First-principles data

formula	symmetry	case	theory	result
double perovskite UZnBa$_2$O$_6$ (110)	-	-	the study of adsorption in HSE06 (starting from r2SCAN's structures)	ΔE$_{ads}$(OH) at the HSE06 level 1.09 eV
CeRb$_2$Te$_3$O$_{12}$ (01$\bar{1}$2)	#166	-	the study of adsorption in HSE06 (starting from r2SCAN's structures)	ΔE$_{ads}$(OH) at the HSE06 level 1.86 eV
Ni$_6$TiSb (001)	#123	-	the study of adsorption in HSE06 (starting from r2SCAN's structures)	ΔE$_{ads}$(OH) at the HSE06 level -0.64 eV; HSE06-calculated chlorine adsorption energy ΔE_Cl -2.11 eV; HSE06 adsorption energy difference E$_{ads}$(Cl) − E$_{ads}$(OH) -1.47 eV
gurimite (barium orthovanadate)	-	(0001) slab	the study of adsorption in HSE06 (starting from r2SCAN's structures)	ΔE$_{ads}$(OH) at the HSE06 level 2.24 eV